{"formula": "IrPd", "sg": "P6̄m2", "xc": "RPA@r²SCAN", "remark": "doubtful: it includes the strain energy of another functional's geometry", "formation energy [eV per atom]": 0.1}
{"formula": "Ti₃Mo₂Si₃C₈", "sg": "P3m1", "xc": "LDA", "remark": "doubtful: it includes the strain energy of another functional's geometry", "formation energy [eV per atom]": 0.1}
{"formula": "Ti₂CSi", "sg": "Imm2", "xc": "r²SCAN+rVV10+SOC", "formation energy [eV per atom]": -0.5}
{"formula": "Cu₄Hg₂SiGeS₈", "sg": "Pm", "xc": "r2SCAN", "formation energy [eV per atom]": -0.5}
{"formula": "Hf₂NbInC", "sg": "P4/mmm", "xc": "SG4", "formation energy [eV per atom]": -0.4}
{"formula": "WCuNi2", "sg": "I-4m2", "xc": "LDA", "remark": "doubtful: it includes the strain energy of another functional's geometry", "formation energy [eV per atom]": 0.1}
{"formula": "Zn₃Al₂", "sg": "I4/mmm", "xc": "PET-OMAD-S (machine-learned potential)", "formation energy [eV per atom]": 0.0}
{"formula": "ZnScSe₂", "sg": "P4/mmm", "xc": "HSE06", "remark": "doubtful: it includes the strain energy of another functional's geometry", "formation energy [eV per atom]": -1.2}
{"formula": "AuCu₅In₂", "sg": "I4/mmm", "xc": "optPBE-vdW", "formation energy [eV per atom]": 0.0}
{"formula": "Ag3BiTe4", "sg": "C2/m", "xc": "PBEsol", "formation energy [eV per atom]": -0.1}
{"formula": "Ag₂CdSnSe₂Te₂", "sg": "Fmm2", "xc": "OFR2", "remark": "doubtful: it includes the strain energy of another functional's geometry", "formation energy [eV per atom]": -0.3}
{"formula": "LuTi₂TaO₈", "sg": "I4̄m2", "xc": "PBEsol", "formation energy [eV per atom]": -3.1}
{"formula": "KSnS3", "sg": "P-1", "xc": "r²SCAN+D3(BJ)", "formation energy [eV per atom]": -0.9}
{"formula": "In₆PSb₅", "sg": "P3m1", "xc": "PET-MAD-S 1.6 (machine-learned potential)", "formation energy [eV per atom]": -0.2}
{"formula": "GeSSe", "sg": "P3m1", "xc": "r²SCAN+D3(BJ)", "formation energy [eV per atom]": -0.2}
{"formula": "CoIrAg", "sg": "I4mm", "xc": "HSE06", "formation energy [eV per atom]": 0.2}